According to PET-OMat-S (machine-learned potential), FeKO3 (Pm-3m) (on the lattice of KOsO3) has a K_0 of 91 GPa.

At the rigid-ion Morse (force field) level, Zn2SrO3 (Immm) shows an average volume per atom of 12.1 A^3/atom.